DFT results

Crystal & Symmetry & Case & experiment & Method & Remark & Result \\
\hline
V6WPt intermetallic & I4/mmm, #139 & - & - & MACE-MPA-0 (machine-learned potential) & - & bulk modulus 238 GPa \\
Na2HfSeO6 & R-3, #148 & - & - & r²SCAN & - & volume 11 Å³/atom \\
RhSn2 intermetallic & I4/mcm, #140 & +1% (001) biaxial strain & unstrained RhSn2 (C16, I4/mcm): band gap = 0 eV (a metal, no gap) & r2SCAN+D3(BJ) & - & theoretical band gap 0.0 eV \\
Zr2AgAuZn2 & Amm2 & - & - & HISS & - & volume 18 Å³/atom \\
Sc2TeS & R3m, #160 & - & - & r2SCAN+SOC & - & volume 21 Å³/atom \\
Mg2SeTe & P4/mmm, #123 & - & - & PET-MAD-S 1.6+D3(BJ) (machine-learned potential) & - & lowest optical phonon at the zone centre (negative if imaginary) -26.65 cm⁻¹ \\
Hg2Mg4SeTe5 & P3m1, #156 & under uniaxial strain of +1.6% in the [11-20] direction, other dimensions fixed & - & PET-OMat-S (machine-learned potential) & - & energy relative to the unstrained cell 1.395 meV/atom; uniaxial stress, positive in tension 0.812 GPa \\
molybdenum indium gallium oxide Mo2InGaO8 & Imm2, #44 & - & - & HISS & doubtful & theoretical band gap 1.8 eV \\
Ge2SSe3 & P-3m1, #164 & - & - & rVV10 & - & lowest optical phonon at the zone centre (negative if imaginary) 61.04 cm⁻¹ \\
VPtGa intermetallic & F-43m, #216 & - & - & PBEsol & without LO-TO splitting & highest zone-center phonon 229 cm-1 \\
Ag2ZnGeS2Te2 & Fmm2 & - & - & PBEsol & without LO-TO splitting & highest zone-center phonon 300 cm-1 \\
Ba2AgCuAs2 & P-6m2 & - & - & MACE-MPA-0 (machine-learned potential) & without LO-TO splitting & highest zone-center phonon 177 cm-1 \\
ZrTa2Rh9 & P-3m1 & +2% uniaxial strain along [11-20], other dimensions held & - & PBEsol & - & lowest optical phonon at the zone centre (negative if imaginary) 93.20 cm⁻¹ \\
Zn4Pd2GaAl & P-6m2 & - & - & optB86b-vdW & - & density of states within about 0.2 eV of the Fermi level 0.237 states/eV per atom \\
pyrite-type SnO2 & - & - & - & PET-MAD-S 1.6 (machine-learned potential) & - & lowest optical phonon at the zone centre (negative if imaginary) 110.8 cm⁻¹ \\
strontium nickel copper antimonide Sr2NiCuSb2 & P-6m2, #187 & - & - & r²SCAN & - & resistivity at 300 K 26 μΩ cm \\
strontium silver lithium silicide SrAgLiSi2 & I-4m2, #119 & using the SrAgCuSi2 cell parameters & - & PBEsol & - & resistivity times mean free path, ρλ (along c) 10.91 10⁻¹⁶ Ω m² \\
lithium lutetium sulfide LiLuS2 & R-3m, #166 & - & - & PBEsol & - & volume 19 Å³/atom \\
strontium hafnium sulfide Sr2HfS4 & Pbam, #55 & under uniaxial strain of +1% in the [010] direction, other dimensions fixed & - & PBEsol & - & energy relative to the unstrained cell 0.544 meV/atom; uniaxial stress, positive in tension 0.716 GPa \\
LaRu2Al2 intermetallic & I4/mmm, #139 & using the LaRu2Ga2 cell parameters & - & WC & - & density of states within about 0.2 eV of the Fermi level 0.577 states/eV per atom \\
Al2PAsO8 & Cmmm, #65 & - & - & PBEsol & - & volume 9 Å³/atom \\
PbHfSe3 & P-1 & - & - & r2SCAN50 & - & volume 29 Å³/atom \\
Cu3Au-type PdCu3 & - & at a pressure of 3 GPa & - & HSE06 & without LO-TO splitting & highest zone-center phonon 238 cm-1 \\
CsBrF2 & Pnnm, #58 & +1.5% (010) biaxial strain & - & G0W0+BSE & - & binding energy of the lowest direct exciton 3.922 eV; energy of the lowest bright exciton 6.153 eV; refractive index at 589 nm with excitons 1.510 \\
InSeF & C2/m, #12 & - & - & AFQMC & - & cohesive energy 3.560 eV/atom \\
BaCu2GeS4 & P3121 & -0.8% biaxial strain in the (0001) plane & - & r²SCAN & - & lowest optical phonon at the zone centre (negative if imaginary) 48.90 cm⁻¹; mean electronic relative permittivity 7.023; long-wavelength refractive index (mean over directions) 2.650 \\
lanthanum copper oxide LaCuO3 & R-3c, #167 & ε_[11-20] = +1.2%, uniaxial & - & PBEsol & without LO-TO splitting & highest zone-center phonon 588 cm-1 \\
Mg2YZn3 intermetallic & P4/mmm, #123 & - & - & r2SCAN+SOC & - & formation energy -0.2 eV/atom \\
potassium aluminum indium telluride K2AlInTe4 & I-42m, #121 & - & - & HSE06 & - & electron effective mass 0.35 m_e \\
mercury gallium sulfide HgGaS2 & I4/mcm, #140 & - & - & sX-LDA & - & density of states within about 0.2 eV of the Fermi level 0.247 states/eV per atom \\
In5N2PSbAs & Cm & - & - & N12 & - & volume 23 Å³/atom \\
Ca3HfZr2Bi6 & C2/m & - & - & LDA & - & density of states within about 0.4 eV of the Fermi level 0.350 states/eV per atom \\